Computed values

compound  system  functional  remark  result
β-Si3N4(0001) surface with 6.0 NH2 and 6.0 NH groups per nm²  etch step (*N)2(*NH)Si(NH2) + HCl(g) → (*N)2(*NH)SiCl + NH3(g) (HCl replacing NH2), simulation cell with a 1.50 nm² cross-section parallel to the surface  transition-state theory on ωB97M-V//r2SCAN+rVV10 with a CCSD(T) cluster correction  r2SCAN+rVV10 missed its lab check on barriers; a higher saddle may lie on the way; the saddle covers only a later part of the step  common logarithm of the reaction frequency per free site in s⁻¹ at 250 °C, gas supplied at 1 Torr -7.8; common logarithm of the reaction frequency per free site in s⁻¹ at 600 °C, gas supplied at 1 Torr -3.6; log10 of the rate coefficient in s⁻¹ for crossing the activation barrier from the adsorbed state, 25 °C -18.3; log10 of the rate coefficient in s⁻¹ for crossing the activation barrier from the adsorbed state, 250 °C -4.8; log10 of the rate coefficient in s⁻¹ for crossing the activation barrier from the adsorbed state, 600 °C 2.4
germanium (100)-(2×1) whose dimers each hold one SH and one hydrogen, with all SH on the same side of the row  etch step (*Ge)2(*GeH)Ge(SH) + H2O(g) → (*Ge)2(*GeH)Ge(OH) + H2S(g) (H2O replacing SH), starting bond lengths at the Ge site: S 2.26, Ge 2.45, Ge 2.46, Ge 2.50 Å, 1.28 nm² cell  transition-state theory on r2SCAN+rVV10  this method missed its lab check on barriers  common logarithm of the reaction frequency per free site in s⁻¹ at 25 °C, gas supplied at 1 Torr -11.5; common logarithm of the reaction frequency per free site in s⁻¹ at 250 °C, gas supplied at 1 Torr -5.8; common logarithm of the reaction frequency per free site in s⁻¹ at 600 °C, gas supplied at 1 Torr -2.6; log10 of the rate coefficient in s⁻¹ for crossing the activation barrier from the adsorbed state, 25 °C -8.1; log10 of the rate coefficient in s⁻¹ for crossing the activation barrier from the adsorbed state, 250 °C 0.4; log10 of the rate coefficient in s⁻¹ for crossing the activation barrier from the adsorbed state, 600 °C 4.8
α-cristobalite SiO2(101) surface with 4.9 single silanol groups/nm²  reaction O-SiCl3* + N2H4 → O-SiCl2(NHNH2)* + HCl (co-reactant's ligand exchange; following O-H* + SiCl4 → O-SiCl3* + HCl; the grafted Si is bonded to one O of the surface), calculated in a cell of 1.63 square nanometers  transition-state theory on RPBE//r2SCAN+rVV10  r2SCAN+rVV10 missed its lab check on barriers; a lower path may exist  log10 of the number of barrier crossings per second per free site from the gas at 1 Torr and 200 °C -2.0; log10 of the number of barrier crossings per second per free site from the gas at 1 Torr and 300 °C -1.5; log10 of the number of barrier crossings per second per free site from the gas at 1 Torr and 400 °C -1.2; log10(kf/s⁻¹) at 100 °C starting from the adsorbed pre-reaction complex 3.6; log10(kf/s⁻¹) at 200 °C starting from the adsorbed pre-reaction complex 5.4; log10(kf/s⁻¹) at 300 °C starting from the adsorbed pre-reaction complex 6.5
(001)-oriented Si with an otherwise H-saturated 2×1 surface reconstruction  reaction Sb(CH3)3(g) → Sb(CH3)2* + CH3* (dissociative adsorption) at the two atoms of one dimer (bare Si and bare Si), calculated in a cell of 2.36 square nanometers  transition-state theory on rev-vdW-DF2//r2SCAN+rVV10  r2SCAN+rVV10 missed its lab check on barriers  log10 of the number of barrier crossings per second per free site from the gas at 1 Torr and 400 °C 1.3; log10 of the number of barrier crossings per second per free site from the gas at 1 Torr and 600 °C 1.3; log10 of the number of barrier crossings per second per free site from the gas at 1 Torr and 800 °C 1.4; log10 of the number of barrier crossings per second per free site from the gas at 1 Torr and 1000 °C 1.5; log10(kf/s⁻¹) at 400 °C starting from the adsorbed pre-reaction complex 3.0; log10(kf/s⁻¹) at 600 °C starting from the adsorbed pre-reaction complex 5.2
H-terminated Si0.5Ge0.5(100)-(2×1) with one H per dimer atom  etch step H2O2(g) → H2O (near the surface, with no covalent bond to it) + O (on a further Ge and its neighbour Ge), with the surface's Ge-Ge and Ge-Ge parted (the first reaction of H2O2 near the Ge-Ge back bond of (*Ge)(*Si)(*SiH)GeH), near the site: one Ge that starts bonded to Si at 2.38, Ge at 2.44, Ge at 2.44 and Ge at 2.46 Å, 1.22 nm² cell  transition-state theory on r2SCAN+rVV10  this method missed its lab check on barriers; another bond may react more easily; one random arrangement of the alloy  decadic logarithm of the barrier-crossing frequency per vacant site in s⁻¹ from the gas at 1 Torr and 25 °C -4.5; decadic logarithm of the barrier-crossing frequency per vacant site in s⁻¹ from the gas at 1 Torr and 250 °C -1.2; decadic logarithm of the barrier-crossing frequency per vacant site in s⁻¹ from the gas at 1 Torr and 600 °C 0.8; log₁₀[k(25 °C)/s⁻¹] for reaction from the adsorbed complex 0.3; log₁₀[k(250 °C)/s⁻¹] for reaction from the adsorbed complex 5.3; log₁₀[k(600 °C)/s⁻¹] for reaction from the adsorbed complex 8.0